Computed values

compound & case & functional & Si-Cl distance (bond that the reaction forms) [Å] & Si-Cl Mayer bond order (bond that the reaction forms) \\
\hline
reactant complex (RC) for the ligand-exchange reaction Al(CH$_{3}$)$_{2}$Cl + SiH$_{2}$I$_{2}$ → Al(CH$_{3}$)$_{2}$I + SiH$_{2}$ClI in the gas phase & S = 0 & ωB97X-D3(BJ) & 3.29 & 0.08 \\